We ran r2SCAN on r2SCAN+rVV10 geometries on the reaction B-N + HBr → B-Br + H-N of one molecule with one B-N bond in amorphous sp²-bonded BN (at one 1.44 Å bond picked as typical, with the attacked B bonded to 3 N, and the leaving N to 3 B at angles of 110° and 119° to the bond) (remark: not checked against measurements; the glass is a bond-switching model) and found that its pre-reactive complex energy relative to the separated reactants (free molecule and empty glass) is 0.90 eV.
We ran rev-vdW-DF2 on r2SCAN+rVV10 geometries on the reaction La-O + H2S → La-SH + H-O of one molecule with one La-O bond in vitreous La₂Si₂O₇ (at one 2.64 Å bond picked for a low transition state and for a low product, with the attacked La bonded to 9 O, and the leaving O to 3 La at angles of 95° and 138° to the bond) (remark: not checked against measurements; a learned potential made the glass; other bonds change too; the search is unsure in glasses with a metal) and found that its pre-reactive complex energy relative to the separated reactants (free molecule and empty glass) is -0.53 eV.